Simulation summary

We ran r²SCAN+U on hexagonal NaCo2AuO4 (space group P-6m2, #187) (temperature: 300) and found that its κL (avg., isotopically pure, 300 K, r2SCAN-BTE) is 38.05 W/mK, its average frequency-normalised phonon linewidth at 300 K (Boltzmann transport, r2SCAN) is 0.6 % and its MFP below which phonons contribute 50% of κ_lat at 300 K (r²SCAN, BTE) is 41.4 nm. We ran r2SCAN on orthorhombic Na2TaNbS4 (space group Pmma, #51) and found that its κL (avg., isotopically pure, 300 K, r2SCAN-BTE) is 12.76 W/mK and its proportion of heat-carrying phonon scattering due to four-phonon interactions in an r2SCAN BTE calculation at 300 K is 7 %. We ran r2SCAN on alpha-AlF3 and found that its κL (avg., isotopically pure, 300 K, r2SCAN-BTE) is 20.63 W/mK and its proportion of heat-carrying phonon scattering due to four-phonon interactions in an r2SCAN BTE calculation at 300 K is 7 %. When Rb2Cu2TiS4 (space group P42/mcm) is calculated with r2SCAN, the κL (avg., isotopically pure, 300 K, r2SCAN-BTE) is 1.96 W/mK and the proportion of heat-carrying phonon scattering due to four-phonon interactions in an r2SCAN BTE calculation at 300 K is 14 %.